{"formula": "CoFeB2", "sg": "Pmc21", "case": "(010) face, slab thickness = 7.8 Å", "xc": "GGA-PBEsol", "electron work function [eV]": 4.8}
{"formula": "ZrPd12Ge2Si3", "sg": "P-6", "xc": "r²SCAN", "remark": "doubtful: the cell and its end members may not have kept one structure", "mixing enthalpy with respect to P-6 Pd4GeSi and P-6 Pd4ZrSi [meV/atom]": 0.004}
{"formula": "AlNiCoRu", "sg": "F-43m", "case": "(110) face, slab thickness = 8.1 Å", "xc": "r²SCAN", "electronic density of states near the Fermi level (within about 0.2 eV) [states/eV per atom]": 0.617, "spin polarization P close to the Fermi level [%]": -48.38, "largest single-site spin moment (m_max) [μB]": 1.876}
{"formula": "Al9Ta2W", "sg": "Fmmm", "xc": "rev-vdW-DF2", "theoretical energy gap [eV]": 0.0}
{"formula": "SnSi5", "sg": "I-4m2", "case": "neutral V_Sn, 30-atom supercell, Si-rich conditions", "xc": "SevenNet-0 (machine-learned potential)", "formation energy [eV]": 2.0}
{"formula": "Cr2WNbN2", "sg": "P4/nmm", "xc": "r²SCAN", "electronic density of states near the Fermi level (within about 0.4 eV) [states/eV per atom]": 0.392}
{"formula": "Si2Sb3AsO14", "sg": "P3", "xc": "GGA-PBE", "remark": "doubtful", "hole eff. mass (directional harmonic avg.) [m_0]": 4.366}
{"formula": "germanium phosphide", "sg": "C2/m", "case": "2D form, 2 ML", "xc": "PBE+D3(BJ)", "electron affinity χ [eV]": 4.2}